Calculated properties

compound, symmetry, case, method, remark, result
Mg3Ir2PdIn3, -, "thin (10-10)-oriented layer, about 13 Å thick (on the ordered crystal's own axes), with Hg for the outermost In", optB86b-vdW, -, electronic density of states near the Fermi level (within about 0.2 eV) 0.469 states/eV per atom
La3Mn2Sb3O14, R-3m, -, hybrid DFT (HSE06), -, theoretical max. energy gap near E_F 2.325 eV; theoretical gap between the highest occupied and lowest unoccupied levels 2.325 eV; maximum spin magnetic moment on a single atom 4.449 μ_B
SrCaSn6(10-11), R-3m, 11.5 Å film, N12, -, electronic density of states near the Fermi level (within about 0.2 eV) 0.405 states/eV per atom
Co3Pd, -, "thin (0001)-oriented layer, about 8 Å thick, with Ni for the outermost Pd", hybrid DFT (HSE06), -, total magnetic moment per atom 1.65 μ_B/atom
In4NPAs2, Pmm2, -, PET-OMAD-S (machine-learned potential), -, V/N 23.8 A^3/atom
Fe3Co2Ni(110), P4mm, 5.2 Å film, HISS, -, electronic density of states near the Fermi level (within about 0.2 eV) 0.157 states/eV per atom; electron spin polarization in an energy window around E_F 50.48 %; maximum spin magnetic moment on a single atom 3.372 μ_B
RaAg2SiSe4(010), I222, 10.9 Å film, hybrid DFT (HSE06), -, ionization potential (IP) 5.45 eV
La3Bi2S, P-3m1, "(11-20) surface, 4.5 Å film", DFT-PBEsol, -, E_surf 0.84 J/m2
In5GaP3As3, Pmm2, "substitutional N on the P site (site 3 of 3), 1 in 6", r2SCAN+SOC, doubtful: it includes the strain energy of another functional's geometry, substitution energy E_sub 1.39 eV
Co6Al5Ge, Cmmm, -, hybrid DFT (HSE06), -, theoretical VBM–CBM gap 0.00 eV
Hf3Cu4Si2, P-62m, "(10-10) surface, 16.2 Å film", DFT (r2SCAN), -, electronic density of states near the Fermi level (within about 0.2 eV) 0.457 states/eV per atom
TiRuFeGe, F-43m, "neutral vacant Ge site, 32-atom cell", r2SCAN+rVV10, doubtful, total spin magnetic moment of the cell 3.906 μ_B; maximum spin magnetic moment on a single atom 1.843 μ_B
LaAt3, Cmcm, "atomically thin sheet, 1 layer", HSE06+D3(BJ), -, theoretical lowest direct bandgap 2.602 eV; directional harmonic mean hole mass ⟨1/m_h*⟩⁻¹ 0.407 m0
Sn3S2Se4, -, "neutral Sn vacancy (next to 1 S and 5 Se) in a sheet, 27-atom cell", hybrid DFT (HSE06), doubtful, E_vac − E_CBM 4.66 eV
Ba2As3P3, Cm, -, hybrid DFT (HSE06), -, V/N 26.5 A^3/atom
KNaLaTaO5, P4/nmm, "Nb substituting for Ta, 1 in 4", hybrid DFT (HSE06), -, theoretical max. energy gap near E_F 5.146 eV; theoretical gap between the highest occupied and lowest unoccupied levels 5.146 eV